Calculations on an unsupported 6-cation-layer (100) slab cleaved from ferroelectric o-ZrO2 (Pca21) (polar along c, each face carrying 2 NH in place of 2 O per 26 Å²) with one-shot HSE06 on r2SCAN+rVV10 orbitals and geometries (remark: not checked against measurements) yield a surface energy (mean of both faces, relative to the crystal and free NH3 and H2O at 0 K) of 2.7 J/m², an energy relative to the bulk monoclinic (P21/c) phase and free NH3 and H2O at 0 K of 776.8 meV per cation, an energy of the crystal that it was cut from relative to the bulk monoclinic (P21/c) phase of 62.4 meV per cation and an energy change from the bare film (per O replaced by NH, taking up NH3 and giving off H2O, negative if favorable) of 1.041 eV.
Calculations on the dissociation of SiCl4* into SiCl3* and Cl* on the Si-terminated TiSi(210) surface (lattice parameters b < c < a) with RPBE//rev-vdW-DF2 (remark: the reactant is unbound in this method, so this means little) yield an activation barrier from the adsorbed reactant of 0.51 eV.
Calculations on the reaction N-H* + SiH3Cl → N-SiH3* + HCl on amorphous Si3N4 with 4.3 NH2 and 4.3 NH per 100 Å² of surface (cell footprint 1.16 nm², gas pressure set to 10 Pa) with transition-state theory on rev-vdW-DF2//r2SCAN+rVV10 (remark: this method missed its lab check on sticking probabilities; its edge-sharing tetrahedra may be unusually reactive; one patch of a glass that a learned potential made; the slab has a lower form) yield a Arrhenius activation energy of the reaction from the adsorbed state (250 °C) of 0.64 eV, a log10 of the rate constant of the reaction from the adsorbed state in s⁻¹ (250 °C) of 6.7 and a log10 of the reaction probability per collision (250 °C) of -3.9.
Calculations on the reaction Ru(tmm)(CO)3 → C7H5O3Ru* + H* (by C-H scission; Ru(tmm)(CO)3 = tricarbonyl(trimethylenemethane)ruthenium) at a full inhibitor layer of pyridine (bound by pyridine → C5H4N* + ½ H2; 4.7 per nm²) on pristine W(110) (cell footprint 1.48 nm², gas pressure set to 10 Pa) with transition-state theory on rev-vdW-DF2//r2SCAN+rVV10 (remark: not checked against measurements; from a constrained structure, not a true saddle; the inhibitors move aside, over an unknown barrier; the top may be a constrained point on the way into the layer; with estimated vibrations) yield a Arrhenius activation energy of the reaction from the adsorbed state (250 °C) of 2.55 eV, a log10 of the rate constant of the reaction from the adsorbed state in s⁻¹ (250 °C) of -14.1, a log10 of the reverse rate constant in s⁻¹ (250 °C) of 3.2 and a log10 of the reaction probability per collision (250 °C) of -28.9.
With PBEsol (partly with r2SCAN force constants) + T-matrix and Boltzmann transport, we obtain for Y on In's site in zinc-blende InP (F-43m) (neutral, 1e20 defects/cm³) (remark: the same calculation in r2SCAN missed its lab check) a mean phonon-defect scattering rate from the mass change alone (0.5 THz) of 0.0031 ns⁻¹, a mean phonon-defect scattering rate from the mass change alone (1 THz) of 0.070 ns⁻¹, a mean phonon-defect scattering rate from the mass change alone (1.5 THz) of 0.84 ns⁻¹, a mean phonon-defect scattering rate from the mass change alone (2 THz) of 6.1 ns⁻¹ and a mean phonon-defect scattering rate from the mass change alone (3 THz) of 2.1 ns⁻¹.
With DFT-HSE06, we obtain for cadmium-doped ZrO2 in the polar Pca2_1 phase, Cd on 3.12% of cation sites with compensating V_O on 1.56% of O sites (σ = 0, single SQS configuration, Zr31CdO63) a mean static permittivity (at fixed strain) of 24.7, a static permittivity along the long axis a (at fixed strain) of 21.0, a static permittivity along b (at fixed strain) of 26.1 and a static permittivity along the polar axis c (at fixed strain) of 26.9.
Calculations on the gas-phase dissociative electron attachment e⁻ + RhMeCl → RhCl⁻ + CH3 with B2GP-PLYP-D3(BJ)//ωB97X-D3(BJ) (remark: not checked against measurements) yield a thermochemical threshold energy at 0 K of 0.73 eV.
Calculations on H-atom loss on electron ionization of gaseous ZrHF (products: ZrF⁺ + H + 2 e⁻) with CCSD(T)//ωB97X-D3(BJ) (remark: not checked against measurements) yield a thermochemical threshold energy at 0 K of 9.69 eV.
With DFT (LDA), we obtain for TiO2 in the rutile structure with La on 2 of the Ti sites and 1 O site left vacant in 8 formula units (-2% biaxially strained (001) film, most favorable arrangement found, P1 structure, a ≤ b in the ideal rutile setting) (remark: not checked against measurements; the rutile cell is partly reconstructed) a lattice constant a of 4.875 Å, a lattice constant b of 4.941 Å, a lattice constant c of 3.127 Å, a volume per formula unit of 36.60 Å³ and a largest deviation of a cell angle from 90° of 12.3 degrees.
Calculations on the Ba-Pb compound Ba5Pb3 (I4/mcm, tetragonal) (cell and coordinates from the r²SCAN meta-GGA) with r2SCAN + Boltzmann transport with a constant relaxation time (remark: this method missed its lab check on Hall coefficients for a constant mean free path; the structure isn't fully relaxed; its Fermi surface is small, so slight doping could change this greatly; so anisotropic that a polycrystal's value can lie far from the mean) yield an ordinary weak-field Hall coefficient at 295 K (negative if electron-like) (field along a) of -107 ×10⁻¹⁰ m³/C, an ordinary weak-field Hall coefficient at 295 K (negative if electron-like) (field along c) of 148 ×10⁻¹⁰ m³/C and an ordinary weak-field Hall coefficient at 295 K (negative if electron-like) (averaged over directions) of -22.1 ×10⁻¹⁰ m³/C.
With HSE06 on r2SCAN geometries, we obtain for an In atom (bonded to 5 O; to 6 O without the defect; 2.51 Å from the defect) at an O vacancy holding one H (charge +1; as H on metal; the missing O was bonded to 1 In and 2 Zn; nearest metals Zn at 2.0 Å, Zn at 2.2 Å, In at 2.5 Å, Zn at 3.0 Å and In at 3.1 Å) in amorphous oxide with a metal composition of In:Ga:Zn = 2:1:3 (remark: such values missed their lab check, which had only other elements; a learned potential made the glass) a quadrupole coupling C_Q of ¹¹⁵In of -384 MHz.
With HSE06-D3(BJ)//r2SCAN+rVV10, we obtain for the reaction SiHCl(g) → SiHCl* (addition to dangling bonds; the Si atom bridges the two sites) at the two atoms of the upper terrace's last dimer (bare Si and bare Si) on otherwise H-covered Si(001)-2×1 with rebonded SB steps (4.73 nm² cell) (remark: not checked against measurements) a reaction energy (from the separated reactants to the product) of -3.36 eV.
With harmonic transition-state theory on r2SCAN+rVV10//rev-vdW-DF2, we obtain for the process Mo(NH2)F(a) → Mo(HF)(NH)(a) on a β-Mo2N(001) slab terminated by Mo/N (remark: the same calculation in rev-vdW-DF2 missed its lab check on barriers) a log10 of the forward rate constant in s⁻¹ (200 °C) of -11.9, a log10 of the forward rate constant in s⁻¹ (300 °C) of -7.2, a log10 of the forward rate constant in s⁻¹ (400 °C) of -3.9 and a log10 of the backward rate constant in s⁻¹ (300 °C) of 9.8.
With optB88-vdW//rev-vdW-DF2, we obtain for the surface reaction HN(CH3)2_ads → CH3NHCH2_ads + H_ads on single-crystal Ru(10-11) (remark: the same calculation in rev-vdW-DF2 missed its lab check) an activation barrier from the adsorbed reactant of 0.64 eV and an energy of the transition state relative to the gas-phase reactant of -0.91 eV.
With HSE06 on r2SCAN+rVV10 geometries, we obtain for hexagonal AlN (layered, sheets fixed flat) with an average La cation-site occupancy of 8.33% and the dopants in successively filled adjacent layers perpendicular to c (no external stress, supercell composition Al44La4N48) (remark: this method missed its lab check) a calculated band gap (counting any defect levels) of 3.2 eV.
With binary-encounter-Bethe (BEB) theory on Hartree-Fock orbitals with an ωB97M-V threshold, we obtain for gaseous CF2ClCF2Cl (name: 1,2-dichlorotetrafluoroethane) a peak total electron-impact ionization cross section of 11.6 Å².